Crystal & System & Theory & Remark & Energy of Cu in the substitutional position above its ground-state configuration there [eV] & Energy of interstitial or interstitialcy Cu above the most favourable Cu configuration there [eV] \\
\hline
interfacial diffusion of Cu along the N-terminated Ir(111)–TiN(111) coincidence boundary & 16:13 lattice match, 13.9° rotation, strains of 0.8% and 0.8% in TiN & r²SCAN & this method missed its lab check; an idealized interface & 0.23 & 0.00 \\